Computed values

According to HSE06@PBE, N_O in alpha-quartz GeO2 (x_N = 5.56%) (remark: doubtful) has a calculated width of the largest electronic gap close to EF of 3.216 eV. As measured, undoped GeO2 (hexagonal, quartz type, P3121) has a band gap of 6.6 eV.
At the GGA-PBE level, the tetragonal NbSiAs(100) surface [P4/nmm, tetragonal] (t_film = 3.5 Å) shows a mean nearest-neighbor separation of 2.521 angstrom, a slab thickness d between the centres of the outermost atoms of 1.695 angstrom and a minimum nearest-neighbour distance of 2.441 angstrom.
According to GGA-PBE, zinc blende GeC [F-43m, cubic] has a calculated width of the largest electronic gap close to EF of 1.651 eV and a calculated highest occupied to lowest unoccupied eigenvalue gap of 1.651 eV.
According to MACE-MPA-0 (machine-learned potential), monoclinic SnGeSb2Se5 [Cm, monoclinic] has a ΔHf of -0.26 eV atom⁻¹.
At the LDA level, a (001) film of Sn (about 9 Å thick, with Si for the outermost Sn) shows a near-Fermi-level density of states (DOS, window half-width ≈ 0.2 eV) of 0.471 states/eV per atom.
At the PET-OMAD-S (machine-learned potential) level, the monoclinic ordered CdS0.25Se0.75(010) surface [Cm, monoclinic] (t_film = 8.5 Å) shows a surface energy of 0.31 J/m².
According to PET-OMat-S (machine-learned potential), Li6Sb2SeS5 [P1] has a polycrystalline transverse sound velocity of 2.474 km/s and a ΘD (elastic) of 292.2 K.
At the WC level, the (10-11) surface of TiO2 [P3121] (3.9 Å film) shows an electron affinity of 4.77 eV. Measurements on TiO2 (rutile, P42/mnm) find an electron affinity of 4 eV (single crystal, derived from Au barrier height, assuming effective mass 9 m0, Au Schottky barrier).